Q: What does r2SCAN on r2SCAN+rVV10 geometries give for a C atom (in CHO2; bonded to H and 2 O) of reacted HCOOH (split into CHO2 (on In) and H (on O)) on hydroxylated (111)-oriented slab of bixbyite In2O3 with 3.4 bridged OH groups per nm² (adsorbed at an areal density of 0.56/nm²) (remark: other products may be lower)?
A: The ground-state Bader charge of C is 1.68 e.

Q: What does HSE06 (relaxed in HSE06) + transition-state theory with r2SCAN prefactors give for interstitial H in amorphous In-Sn-Zn oxide (In:Sn:Zn = 3:1:2) (mean over samples) (remark: a learned potential made the glass; the activation energy is too high, to judge by measurements on In-Ga-Zn oxides)?
A: The log₁₀(D / cm² s⁻¹) at 100 °C for E_F = E_CBM, including trapping at q = -1 is -16.6, the log₁₀(D / cm² s⁻¹) at 200 °C for E_F = E_CBM, including trapping at q = -1 is -13.5, the log₁₀(D / cm² s⁻¹) at 300 °C for E_F = E_CBM, including trapping at q = -1 is -11.5 and the log₁₀(D / cm² s⁻¹) at 400 °C for E_F = E_CBM, including trapping at q = -1 is -10.1.

Q: What does binary-encounter-Bethe (BEB) theory on G0W0 levels//ωB97X-D3(BJ) give for gaseous BCl (name: boron monochloride) (remark: not checked against measurements)?
A: The electron energy at which the ionization cross section peaks is 67 eV.

Q: What does r2SCAN on HSE06 geometries give for the Au_Si–Mn_i complex in diamond cubic Si [Fd-3m] (charge +1, spin 3/2, about C3v symmetry, nucleus: Mn with 9 Si at 2.51 to 2.77 Å and 1 Au at 2.57 Å, part of the defect and with the most spin) (remark: not checked against measurements; may be spin-contaminated; sensitive to the k-mesh)?
A: The manganese-55 quadrupolar coupling constant is -30.7 MHz.

Q: What does TASK on r2SCAN geometries give for heavily tin-doped InN (P63mc, 6.25% of the indium replaced, 2.0×10²¹ dopant atoms/cm³) (neutral dopants in a periodic supercell, undoped r2SCAN lattice parameters, without SOC) (remark: not checked against measurements)?
A: The electron Fermi energy (E_F − E_c) from the unperturbed host band structure at the same carrier concentration is 2.061 eV and the N(E_F) of the undoped host with rigid bands filled to the same electron concentration is 2.7e+21 per eV per cm³.

Q: What does optB86b-vdW on r2SCAN geometries give for vacancy-mediated bismuth diffusion in Ni2Si [Pnma] (Bi on an Ni site next to an Ni vacancy, the lowest-energy complex having Bi shifted to Si's site, axis order b < a < c) (remark: the same calculation in r2SCAN missed its lab check; an upper bound)?
A: The diffusion activation energy at constant vacancy concentration is 0.70 eV.

Task: estimate the r2SCAN on HSE06 geometries result for the Y_Hf–H_i complex in HfO2 [Pca21] (charge -1, spin 1/2, about C1 symmetry, nucleus: O with 4 Hf at 2.10 to 2.27 Å and 1 H at 2.29 Å, 2.29 Å from the atom with the most spin) (remark: this charge is never the stable one; the electron may be partly the host's own).
Answer: C_Q(¹⁷O) -1.35 MHz and site spin magnetisation (Voronoi-cell integration) 0.038 electrons

Task: estimate the r2SCAN meta-GGA result for Au substituting for Ni in amorphous Ni50Ta50 (site average) (remark: a learned potential made the glass).
Answer: q_Bader(Au) -1.31 e, volume of the Bader basin of Au 19.4 Å³, local magnetic moment of Au 0 μ_B and nearest-neighbor distance of Au 2.48 Å